Calculated properties

With DFT (r2SCAN), we obtain for PdAg2Au3 [Fddd, #70] a mean Bader charge (Pd) of -0.06 e, a mean Bader charge (Ag) of 0.23 e and a mean Bader charge (Au) of -0.13 e.
Calculations on Pt2ZrGa [Fm-3m, #225] with DFT (r2SCAN) yield a mean Bader charge (Pt) of -1.20 e, a mean Bader charge (Zr) of 1.87 e and a mean Bader charge (Ga) of 0.54 e.
Calculations on Mg3Ni2Ir3B [P-62m, #189] with DFT (r2SCAN) yield a mean Bader charge (Mg) of 1.62 e, a mean Bader charge (Ni) of -0.69 e, a mean Bader charge (Ir) of -1.20 e and a mean Bader charge (B) of 0.12 e.
Calculations on elpasolite-type (NH4)2NaGaF6 with DFT (r2SCAN) yield a mean Bader charge (Na) of 0.92 e, a mean Bader charge (Ga) of 2.17 e, a mean Bader charge (N) of -1.13 e, a mean Bader charge (H) of 0.50 e and a mean Bader charge (F) of -0.81 e.
With DFT (r2SCAN), we obtain for YMn2BC [Cm, #8] a mean Bader charge (Y) of 1.81 e, a mean Bader charge (Mn) of 0.45 e, a mean Bader charge (B) of -1.09 e and a mean Bader charge (C) of -1.63 e.
With DFT (r2SCAN), we obtain for SrCa4Pd2 [P2_1/m, #11] a mean Bader charge (Sr) of 1.14 e, a mean Bader charge (Ca) of 1.05 e and a mean Bader charge (Pd) of -2.66 e.
With DFT (r2SCAN), we obtain for Hf4NiAs [I422, #97] a mean Bader charge (Hf) of 0.79 e, a mean Bader charge (Ni) of -1.42 e and a mean Bader charge (As) of -1.73 e.
With r²SCAN+rVV10, we obtain for Ca3As4 [Fdd2] a mean Bader charge (Ca) of 1.42 e and a mean Bader charge (As) of -1.07 e.
With DFT (r2SCAN), we obtain for KBaAsO4 [Pnma, #62] a mean Bader charge (K) of 0.87 e, a mean Bader charge (Ba) of 1.66 e, a mean Bader charge (As) of 2.75 e and a mean Bader charge (O) of -1.32 e.
Calculations on La4ZnIn3 [P4/mmm] with DFT (r2SCAN) yield a mean Bader charge (La) of 1.18 e, a mean Bader charge (Zn) of -1.13 e and a mean Bader charge (In) of -1.19 e.
Calculations on CuAuSn3 [P-1, #2] with DFT (r2SCAN) yield a mean Bader charge (Cu) of -0.29 e, a mean Bader charge (Au) of -0.76 e and a mean Bader charge (Sn) of 0.35 e.
With r²SCAN+rVV10, we obtain for C19H15BrN2O [P-1, #2] a mean Bader charge (C) of 0.09 e, a mean Bader charge (H) of 0.15 e, a mean Bader charge (O) of -1.23 e, a mean Bader charge (N) of -1.31 e and a mean Bader charge (Br) of -0.10 e.
With DFT (r2SCAN), we obtain for La5Ru2In [I4/mcm, #140] a mean Bader charge (La) of 1.04 e, a mean Bader charge (Ru) of -1.70 e and a mean Bader charge (In) of -1.79 e.
With DFT (r2SCAN), we obtain for EuHgSn [P6_3mc, #186] a mean Bader charge (Eu) of 1.29 e, a mean Bader charge (Hg) of -0.79 e and a mean Bader charge (Sn) of -0.50 e.
Calculations on AuAsSe4 [P-1, #2] with r²SCAN+rVV10 yield a mean Bader charge (Au) of 0.18 e, a mean Bader charge (As) of 0.64 e and a mean Bader charge (Se) of -0.21 e.
Calculations on TaPdAu [Imm2, #44] with DFT (r2SCAN) yield a mean Bader charge (Ta) of 1.37 e, a mean Bader charge (Pd) of -0.56 e and a mean Bader charge (Au) of -0.81 e.
Calculations on KPtAtO6 [P312] with DFT (r2SCAN) yield a mean Bader charge (K) of 0.90 e, a mean Bader charge (Pt) of 1.76 e, a mean Bader charge (At) of 3.07 e and a mean Bader charge (O) of -0.95 e.
Calculations on KNaSmNbO5 [P4/nmm, #129] with DFT (r2SCAN) yield a mean Bader charge (K) of 0.85 e, a mean Bader charge (Na) of 0.87 e, a mean Bader charge (Sm) of 2.24 e, a mean Bader charge (Nb) of 2.71 e and a mean Bader charge (O) of -1.33 e.
With DFT (r2SCAN), we obtain for V2C [P-3m1] a mean Bader charge (V) of 0.88 e and a mean Bader charge (C) of -1.76 e.
Calculations on Ga4TiO8 [C2/m] with DFT (r2SCAN) yield a mean Bader charge (Ga) of 1.99 e, a mean Bader charge (Ti) of 2.38 e and a mean Bader charge (O) of -1.29 e.
With DFT (r2SCAN), we obtain for YAcGeO5 [C2/c, #15] a mean Bader charge (Y) of 2.25 e, a mean Bader charge (Ac) of 2.34 e, a mean Bader charge (Ge) of 2.41 e and a mean Bader charge (O) of -1.40 e.
Calculations on Ca3CoO6 [C2, #5] with r²SCAN+U yield a mean Bader charge (Ca) of 1.59 e, a mean Bader charge (Co) of 1.74 e and a mean Bader charge (O) of -1.08 e.
Calculations on YZrP [I4/mmm, #139] with DFT (r2SCAN) yield a mean Bader charge (Y) of 1.49 e, a mean Bader charge (Zr) of 0.63 e and a mean Bader charge (P) of -2.12 e.
With DFT (r2SCAN), we obtain for Mg2RuSi [P6_3/mmc, #194] a mean Bader charge (Mg) of 1.52 e, a mean Bader charge (Ru) of -2.77 e and a mean Bader charge (Si) of -0.27 e.
Calculations on SrLa3As4 [P2/c, #13] with r²SCAN+rVV10 yield a mean Bader charge (Sr) of 1.42 e, a mean Bader charge (La) of 1.67 e and a mean Bader charge (As) of -1.61 e.
Calculations on YSn2 [Cmcm, #63] with DFT (r2SCAN) yield a mean Bader charge (Y) of 1.55 e and a mean Bader charge (Sn) of -0.77 e.
With r²SCAN+rVV10, we obtain for La4SnTe2S [Imma, #74] a mean Bader charge (La) of 1.53 e, a mean Bader charge (Sn) of -1.81 e, a mean Bader charge (Te) of -1.39 e and a mean Bader charge (S) of -1.55 e.
Calculations on Nb6Ni16Si7 [Fm-3m, #225] with DFT (r2SCAN) yield a mean Bader charge (Nb) of 1.21 e, a mean Bader charge (Ni) of -0.56 e and a mean Bader charge (Si) of 0.24 e.
With r²SCAN+rVV10, we obtain for La2YCuTe5 [Cmc2_1, #36] a mean Bader charge (La) of 1.72 e, a mean Bader charge (Y) of 1.79 e, a mean Bader charge (Cu) of 0.12 e and a mean Bader charge (Te) of -1.07 e.
With r²SCAN+rVV10, we obtain for C13H8Br2ClNO [P-1, #2] a mean Bader charge (C) of 0.13 e, a mean Bader charge (H) of 0.15 e, a mean Bader charge (O) of -1.21 e, a mean Bader charge (N) of -1.34 e, a mean Bader charge (Br) of -0.06 e and a mean Bader charge (Cl) of -0.26 e.
Calculations on Sc2HfGa6 [P6/mmm, #191] with DFT (r2SCAN) yield a mean Bader charge (Sc) of 1.40 e, a mean Bader charge (Hf) of 1.29 e and a mean Bader charge (Ga) of -0.68 e.
With DFT (r2SCAN), we obtain for MgSc3Zr2N6 [C2/m, #12] a mean Bader charge (Mg) of 1.72 e, a mean Bader charge (Sc) of 1.85 e, a mean Bader charge (Zr) of 2.21 e and a mean Bader charge (N) of -1.95 e.